Calculated properties

WTiO₄ in I4₁md
functional: PET-MAD-S 1.6 (machine-learned potential)
elastic modulus C44: 119.5 GPa
Poisson's ratio from the Hill-averaged bulk and shear moduli: 0.325
polycrystalline longitudinal sound velocity: 7.144 km s⁻¹
transverse elastic wave velocity in the polycrystal: 3.635 km s⁻¹
θD^el: 547.4 K

Ga4BP5 in I-4m2
functional: GFN1-xTB (tight binding)
elastic modulus C44: 50.58 GPa
Poisson's ratio from the Hill-averaged bulk and shear moduli: 0.275
Vickers hardness (empirical model): 6.456 GPa
polycrystalline longitudinal sound velocity: 6.162 km s⁻¹
transverse elastic wave velocity in the polycrystal: 3.430 km s⁻¹
θD^el: 416.8 K

CdInBiTe in R3m, at the lattice parameters of CdInSbTe
functional: SevenNet-0+D3(BJ) (machine-learned potential)
elastic modulus C44: 4.92 GPa
Poisson's ratio from the Hill-averaged bulk and shear moduli: 0.442
polycrystalline longitudinal sound velocity: 2.859 km s⁻¹
transverse elastic wave velocity in the polycrystal: 0.924 km s⁻¹
θD^el: 95.68 K

Cd₂Zn₄S₅Te in P3
functional: PET-OMAD-S (machine-learned potential)
elastic modulus C44: 21.11 GPa
Poisson's ratio from the Hill-averaged bulk and shear moduli: 0.327
polycrystalline longitudinal sound velocity: 4.522 km s⁻¹
transverse elastic wave velocity in the polycrystal: 2.293 km s⁻¹
θD^el: 272.1 K

Ti₃VPt₂Si₃ in P3m1
functional: MACE-MPA-0 (machine-learned potential)
elastic modulus C44: 13.83 GPa
Poisson's ratio from the Hill-averaged bulk and shear moduli: 0.417
polycrystalline longitudinal sound velocity: 4.528 km s⁻¹
transverse elastic wave velocity in the polycrystal: 1.705 km s⁻¹
θD^el: 223.2 K

Ga₂Al₄As₃Sb₃ in P3m1
functional: PET-OMAD-S+D3(BJ) (machine-learned potential)
elastic modulus C44: 27.12 GPa
Poisson's ratio from the Hill-averaged bulk and shear moduli: 0.288
Vickers hardness (empirical model): 4.491 GPa
polycrystalline longitudinal sound velocity: 4.650 km s⁻¹
transverse elastic wave velocity in the polycrystal: 2.537 km s⁻¹
θD^el: 287.8 K

Ba2Cd2AsSbF2 in P4mm
functional: PET-MAD-S 1.6 (machine-learned potential)
elastic modulus C44: 26.74 GPa
Poisson's ratio from the Hill-averaged bulk and shear moduli: 0.273
polycrystalline longitudinal sound velocity: 3.495 km s⁻¹
transverse elastic wave velocity in the polycrystal: 1.954 km s⁻¹
θD^el: 222.3 K

Sc₄CGa₂ in I4/mmm, at the lattice parameters of Y₄CGa₂
functional: PBEsol
elastic modulus C44: 9.93 GPa
Poisson's ratio from the Hill-averaged bulk and shear moduli: 0.085
polycrystalline longitudinal sound velocity: 3.442 km s⁻¹
transverse elastic wave velocity in the polycrystal: 2.317 km s⁻¹
θD^el: 263.6 K

SmSb₂O₄Cl in P4/mmm
functional: SevenNet-l3i5 (machine-learned potential)
elastic modulus C44: 13.64 GPa
Poisson's ratio from the Hill-averaged bulk and shear moduli: 0.303
polycrystalline longitudinal sound velocity: 4.291 km s⁻¹
transverse elastic wave velocity in the polycrystal: 2.282 km s⁻¹
θD^el: 298.7 K

Na₂InAlS₄ in I4̄, at the lattice parameters of Na₂InAlSe₄
functional: PET-OMat-S (machine-learned potential)
elastic modulus C44: 19.69 GPa
Poisson's ratio from the Hill-averaged bulk and shear moduli: 0.186
polycrystalline longitudinal sound velocity: 4.006 km s⁻¹
transverse elastic wave velocity in the polycrystal: 2.488 km s⁻¹
θD^el: 264.5 K

MoFeIr₂ in P4/mmm
functional: MACE-MPA-0 (machine-learned potential)
elastic modulus C44: 186.0 GPa
Poisson's ratio from the Hill-averaged bulk and shear moduli: 0.246
polycrystalline longitudinal sound velocity: 5.733 km s⁻¹
transverse elastic wave velocity in the polycrystal: 3.328 km s⁻¹
θD^el: 457.2 K

Ca₂AgCuAs₂ in P6̄m2
functional: MACE-MPA-0 (machine-learned potential)
elastic modulus C44: 29.83 GPa
Poisson's ratio from the Hill-averaged bulk and shear moduli: 0.269
polycrystalline longitudinal sound velocity: 4.351 km s⁻¹
transverse elastic wave velocity in the polycrystal: 2.445 km s⁻¹
θD^el: 290.6 K

Pd₂Cu₃Ni₂ in R3m
functional: SevenNet-0 (machine-learned potential)
elastic modulus C44: 41.46 GPa
Poisson's ratio from the Hill-averaged bulk and shear moduli: 0.376
polycrystalline longitudinal sound velocity: 4.894 km s⁻¹
transverse elastic wave velocity in the polycrystal: 2.182 km s⁻¹
θD^el: 313.4 K

Zr₂PtIr₃Si₄ in P4̄m2
functional: PET-OMat-S (machine-learned potential)
elastic modulus C44: 59.55 GPa
Poisson's ratio from the Hill-averaged bulk and shear moduli: 0.365
polycrystalline longitudinal sound velocity: 5.028 km s⁻¹
transverse elastic wave velocity in the polycrystal: 2.318 km s⁻¹
θD^el: 308.2 K

Sr₂InBi₅ in I4/mmm
functional: PET-OMat-S (machine-learned potential)
elastic modulus C44: 15.64 GPa
Poisson's ratio from the Hill-averaged bulk and shear moduli: 0.374
polycrystalline longitudinal sound velocity: 2.492 km s⁻¹
transverse elastic wave velocity in the polycrystal: 1.119 km s⁻¹
θD^el: 118.0 K

MoTlOF₂ in P4/mmm
functional: SevenNet-l3i5 (machine-learned potential)
elastic modulus C44: 23.22 GPa
Poisson's ratio from the Hill-averaged bulk and shear moduli: 0.367
polycrystalline longitudinal sound velocity: 4.634 km s⁻¹
transverse elastic wave velocity in the polycrystal: 2.124 km s⁻¹
θD^el: 281.6 K

CdHg₂ZnTe₄ in P4̄m2
functional: PBEsol
elastic modulus C44: 21.73 GPa
Poisson's ratio from the Hill-averaged bulk and shear moduli: 0.340
polycrystalline longitudinal sound velocity: 3.042 km s⁻¹
transverse elastic wave velocity in the polycrystal: 1.497 km s⁻¹
θD^el: 156.5 K

KNiCl₃ in Pm3̄m, at the lattice parameters of KHgCl₃
functional: PBEsol
elastic modulus C44: 12.73 GPa
maximum local spin moment: 1.512 μB
Poisson's ratio from the Hill-averaged bulk and shear moduli: 0.168
polycrystalline longitudinal sound velocity: 2.259 km s⁻¹
transverse elastic wave velocity in the polycrystal: 1.427 km s⁻¹
θD^el: 153.0 K

Ni₃Cu₅ in P4mm
functional: PET-OMat-S (machine-learned potential)
elastic modulus C44: 98.17 GPa
Poisson's ratio from the Hill-averaged bulk and shear moduli: 0.324
polycrystalline longitudinal sound velocity: 5.286 km s⁻¹
transverse elastic wave velocity in the polycrystal: 2.696 km s⁻¹
θD^el: 400.4 K

Pt₅Ni₃ in R3̄m
functional: SevenNet-0 (machine-learned potential)
elastic modulus C44: 65.74 GPa
Poisson's ratio from the Hill-averaged bulk and shear moduli: 0.373
polycrystalline longitudinal sound velocity: 4.467 km s⁻¹
transverse elastic wave velocity in the polycrystal: 2.008 km s⁻¹
θD^el: 279.6 K

TaCu₈ in I4/mmm
functional: EAM (force field)
elastic modulus C44: 83.26 GPa
Poisson's ratio from the Hill-averaged bulk and shear moduli: 0.307
polycrystalline longitudinal sound velocity: 4.137 km s⁻¹
transverse elastic wave velocity in the polycrystal: 2.182 km s⁻¹
θD^el: 315.8 K

Sc₆FeAl₂ in P6̄2m
functional: MACE-MPA-0 (machine-learned potential)
elastic modulus C44: 38.98 GPa
Poisson's ratio from the Hill-averaged bulk and shear moduli: 0.289
polycrystalline longitudinal sound velocity: 5.518 km s⁻¹
transverse elastic wave velocity in the polycrystal: 3.007 km s⁻¹
θD^el: 364.5 K

Ti3Mo4 in I4/mmm
functional: MACE-MPA-0 (machine-learned potential)
elastic modulus C44: 34.11 GPa
Poisson's ratio from the Hill-averaged bulk and shear moduli: 0.358
polycrystalline longitudinal sound velocity: 5.788 km s⁻¹
transverse elastic wave velocity in the polycrystal: 2.722 km s⁻¹
θD^el: 361.1 K

Fe₂AuPdNi₄ in P4/mmm
functional: SevenNet-0 (machine-learned potential)
elastic modulus C44: 70.87 GPa
Poisson's ratio from the Hill-averaged bulk and shear moduli: 0.358
polycrystalline longitudinal sound velocity: 4.094 km s⁻¹
transverse elastic wave velocity in the polycrystal: 1.925 km s⁻¹
θD^el: 275.4 K

ScAg₅As in P4/mmm, at the lattice parameters of ScPd₅As
functional: MACE-MPA-0 (machine-learned potential)
elastic modulus C44: 52.73 GPa
Poisson's ratio from the Hill-averaged bulk and shear moduli: 0.412
polycrystalline longitudinal sound velocity: 5.048 km s⁻¹
transverse elastic wave velocity in the polycrystal: 1.951 km s⁻¹
θD^el: 259.0 K

DyFe₃B₂ in P6/mmm
functional: PET-OMat-S (machine-learned potential)
elastic modulus C44: 121.4 GPa
Poisson's ratio from the Hill-averaged bulk and shear moduli: 0.308
polycrystalline longitudinal sound velocity: 5.726 km s⁻¹
transverse elastic wave velocity in the polycrystal: 3.014 km s⁻¹
θD^el: 448.0 K

Sr₃PbO₄ in Pm3̄m
functional: r2SCAN
elastic modulus C44: 48.15 GPa
Poisson's ratio from the Hill-averaged bulk and shear moduli: 0.261
polycrystalline longitudinal sound velocity: 5.140 km s⁻¹
transverse elastic wave velocity in the polycrystal: 2.924 km s⁻¹
θD^el: 373.9 K

Li in I4/mmm
functional: PET-MAD-S 1.6 (machine-learned potential)
elastic modulus C44: 14.52 GPa
Poisson's ratio from the Hill-averaged bulk and shear moduli: 0.253
polycrystalline longitudinal sound velocity: 6.706 km s⁻¹
transverse elastic wave velocity in the polycrystal: 3.859 km s⁻¹
θD^el: 462.8 K
experiment: Li (Im-3m): transverse speed of sound 2.8 km/s; Li (bcc, Im-3m): Poisson's ratio 0.36 (298 K), longitudinal speed of sound 6030 m/s (293 K); Li (phase not stated): Debye temperature 344 K (limit as T approaches 0 K)

BaLaPt in P4/nmm
functional: PET-MAD-S 1.6 (machine-learned potential)
elastic modulus C44: 5.63 GPa
Poisson's ratio from the Hill-averaged bulk and shear moduli: 0.383

Sr₃Nb₂TiO₉ in P3̄m1
functional: MACE-MPA-0 (machine-learned potential)
elastic modulus C44: 97.93 GPa
Poisson's ratio from the Hill-averaged bulk and shear moduli: 0.288
polycrystalline longitudinal sound velocity: 7.237 km s⁻¹
transverse elastic wave velocity in the polycrystal: 3.951 km s⁻¹
θD^el: 555.6 K

NiPtCu₆ in P4/mmm
functional: PET-OMat-S (machine-learned potential)
elastic modulus C44: 89.27 GPa
Poisson's ratio from the Hill-averaged bulk and shear moduli: 0.345
polycrystalline longitudinal sound velocity: 4.684 km s⁻¹
transverse elastic wave velocity in the polycrystal: 2.280 km s⁻¹
θD^el: 331.4 K

Ga₄SbP₃ in P6₃mc
functional: GFN1-xTB (tight binding)
elastic modulus C44: 27.72 GPa
Poisson's ratio from the Hill-averaged bulk and shear moduli: 0.283
Vickers hardness (empirical model): 5.091 GPa
polycrystalline longitudinal sound velocity: 5.093 km s⁻¹
transverse elastic wave velocity in the polycrystal: 2.802 km s⁻¹
θD^el: 323.0 K